InAl5N4As2 (space group R3), Zn substituting for Al (site 2 of 3), 1 in 10 by DD-RSH-CAM (remark: doubtful) -> computed maximum bandgap in the neighbourhood of the Fermi energy 0.803 eV, total magnetization of the cell 1 μB
monoclinic Sr₂Cu₂BiSb (strontium copper bismuth antimonide) (space group C2/m) by optB88-vdW -> electronic DOS in a window of about ±0.4 eV centered on the Fermi energy 0.248 states/eV per atom
PtTa2S6 (space group C2/m) by r2SCAN+D3(BJ) -> a-axis length 11.87 Å, b lattice parameter 3.273 Å, lattice parameter c 9.950 Å
cubic TaFe₄Rh intermetallic (space group F-43m), Ru incorporated on the Fe sublattice, on 1 of 16 sublattice sites by HSE -> electronic DOS in a window of about ±0.4 eV centered on the Fermi energy 0.519 states/eV per atom, spin polarisation of the electronic states near the Fermi level -36.90 %, total magnetization of the cell 41.51 μB, maximum local spin moment 2.935 μB
monoclinic CsVSe₂ (cesium vanadium selenide) (space group C2/c), (001) facet, thickness t = 5.3 Å by SevenNet-l3i5 (machine-learned potential) -> surface energy per unit area 0.38 J/m²
tetragonal HfNi₂Si₂ (hafnium nickel silicide) (space group P4/nmm) by MS-PBEl -> electronic DOS in a window of about ±0.4 eV centered on the Fermi energy 0.441 states/eV per atom
monoclinic In₅GaAs₃Sb₃ (space group Cm), neutral Ga interstitial, 36-atom supercell, referenced to the pure elements by MACE-MPA-0 (machine-learned potential) -> ΔEf 0.93 eV
TiRh2Pd (space group P4/mmm), neutral Ti vacancy, 32-atom cell by GAM -> electronic DOS in a window of about ±0.4 eV centered on the Fermi energy 1.076 states/eV per atom
orthorhombic Ba₄Cu₄Co₂O₄SeS₃ (space group Amm2) by r²SCAN (remark: doubtful) -> V/N 17.5 Å³/atom
orthorhombic La₃AlO (lanthanum aluminum oxide) (space group Cmcm) by GGA-PBEsol -> electronic DOS in a window of about ±0.2 eV centered on the Fermi energy 0.890 states/eV per atom, Voigt–Reuss–Hill shear modulus 28.67 GPa, VRH Young's modulus 74.38 GPa, νH 0.297, longitudinal sound speed in the polycrystalline material 4.006 km s⁻¹, S-wave velocity of the polycrystalline material 2.151 km s⁻¹
rhombohedral Co₃Ga₂Al₂ intermetallic (space group R-3m), (0001) facet, thickness t = 12.8 Å by r²SCAN -> vacuum work function 4.91 eV
trigonal Cu₂Al₃ intermetallic (space group P-3m1), Zn incorporated on the Cu sublattice, on 1 of 12 sublattice sites by v2-sregTM -> electronic DOS in a window of about ±0.4 eV centered on the Fermi energy 0.276 states/eV per atom
LaFI₂, 2D form by r²SCAN -> E_vac − E_CBM 3.70 eV
tetragonal TaMoO₄ (tantalum molybdenum oxide) (space group I4₁md), (100) facet, thickness t = 3.4 Å by PBEsol+U (remark: doubtful: it includes the strain energy of another functional's geometry) -> surface energy per unit area 1.38 J/m²
monoclinic TaAs₂ (tantalum arsenide) (space group C2/m), neutral As vacancy (6-fold site), Ta-rich case, periodic cell with 36 atoms by MS0 (remark: doubtful: it includes the strain energy of another functional's geometry) -> ΔEf 2.29 eV
tetragonal Li₂TlAlSe₄ (lithium thallium aluminum selenide) (space group I-4), neutral Tl vacancy, calculated in a cell of 40 atoms by mBJ -> total magnetization of the cell 1 μB, maximum local spin moment 0.325 μB
monoclinic Sc₂MnS₄ (scandium manganese sulfide) (space group C2/m), Cl incorporated on the S sublattice (4-fold site), on 1 of 16 sublattice sites by r²SCAN (remark: doubtful) -> total magnetization of the cell 0.327 μB, maximum local spin moment 4.411 μB
tetragonal Zr₄Ti₇VMo₄ intermetallic (space group I4/mmm), pair in the middle configuration by HISS (remark: doubtful: it includes the strain energy of another functional's geometry) -> binding energy Eb of the defect pair (negative for attraction) 0.038 eV
monoclinic CaMgF₄ (calcium magnesium fluoride) (space group C2/c), (110) facet, thickness t = 9.6 Å by r²SCAN -> ionization energy 7.60 eV
monoclinic Mg₃Zn₄O₇ (magnesium zinc oxide) (space group C2), N incorporated on the O sublattice (site 3 of 4), on 1 of 14 sublattice sites by AK13 -> computed maximum bandgap in the neighbourhood of the Fermi energy 1.446 eV, computed highest occupied to lowest unoccupied eigenvalue gap 1.329 eV
(010) orthorhombic Ca₂PF surface (space group Pmmn), thickness t = 10.6 Å by PBEsol+D3(BJ) -> E_vac − E_CBM 2.19 eV
L12 YPd3 (space group Pm-3m), (111) surface, 7.0 Å film by r²SCAN -> ⟨dNN⟩ 2.855 Å, film thickness (nucleus to nucleus) 4.763 Å, separation of the closest pair of atoms 2.846 Å
monoclinic Mo₂P₃ (molybdenum phosphide) (space group C2/m) by r2SCAN-L -> electronic DOS in a window of about ±0.4 eV centered on the Fermi energy 0.397 states/eV per atom
Y3Sc2Sb3 (space group P63/mcm), Lu substituting for Y, 1 in 12 by r²SCAN -> electronic DOS in a window of about ±0.4 eV centered on the Fermi energy 0.757 states/eV per atom
IrPtGe₄ (iridium platinum germanide), thin (110)-oriented layer, about 8 Å thick, with ruthenium in place of the outermost iridium by GGA-PBEsol -> ⟨dNN⟩ 2.502 Å, vertical height h between the lowest and highest atoms 6.407 Å, dNN between a substituted site and the rest of the film 2.454 Å
Ir₄Al intermetallic, thin (100)-oriented layer, slab thickness ca. 9 Å, Miller indices {310} referred to the underlying cubic lattice by LDA -> vacuum work function 5.17 eV
tetragonal Sc₂InS₄ (scandium indium sulfide) (space group I4₁/amd), neutral S vacancy, 28-atom supercell, referenced to the pure elements by mBEEF (remark: doubtful: it includes the strain energy of another functional's geometry) -> ΔEf 2.59 eV
orthorhombic Hf₂CoAl₈ intermetallic (space group Cmmm) by r²SCAN -> electronic DOS in a window of about ±0.4 eV centered on the Fermi energy 0.342 states/eV per atom
trigonal Nb₂VCN₂ (space group P3m1), F incorporated on the C sublattice (6-fold site), on 1 of 8 sublattice sites by HSEsol -> electronic DOS in a window of about ±0.4 eV centered on the Fermi energy 0.263 states/eV per atom
tetragonal Sr₂MgRhO₆ (strontium magnesium rhodium oxide) (space group I4/m), (100) facet, thickness t = 5.5 Å by GGA-PBEsol (remark: not the ground state) -> ionization energy 5.74 eV
Ga₃TeSeS, Cd incorporated on the Ga sublattice (next to 1 Ga and 3 Se) in a sheet, on 1 of 18 sublattice sites by r²SCAN (remark: doubtful: the k-mesh, or the interpolation on it, may be too coarse) -> a-axis length 3.763 Å, b lattice parameter 19.98 Å, vertical height h between the lowest and highest atoms 5.271 Å, average nearest-neighbor distance at the 4-coordinate dopant site 2.638 Å, change in the in-plane area per atom -0.844 %
Fe3Ni2Pd3 (space group Cmmm) by GGA-PBEsol -> V/N 12.5 Å³/atom